{"formula": "InGa2As3", "sg": "Cm", "xc": "SevenNet-0+D3(BJ) (machine-learned potential)", "bulk modulus [GPa]": 58}
{"formula": "calcium magnesium silicide (CaMgSi)", "sg": "F-43m", "xc": "LDA", "bulk modulus [GPa]": 48}
{"formula": "PdNi", "sg": "Pmmn", "xc": "PBE", "bulk modulus [GPa]": 175}
{"formula": "TiMoN2", "sg": "P-6m2", "xc": "PET-OMAD-S (machine-learned potential)", "bulk modulus [GPa]": 297}
{"formula": "Ga5AlP5N", "sg": "Cm", "xc": "SevenNet-l3i5 (machine-learned potential)", "bulk modulus [GPa]": 82}
{"formula": "NiAuAg6In4", "sg": "Cm", "xc": "PET-OMat-S (machine-learned potential)", "bulk modulus [GPa]": 78}
{"formula": "Na3TlTe3", "sg": "Pm-3m", "xc": "PBE", "bulk modulus [GPa]": 21}
{"formula": "InGa2As2Sb", "sg": "P3m1", "xc": "PET-MAD-S 1.6+D3(BJ) (machine-learned potential)", "bulk modulus [GPa]": 55}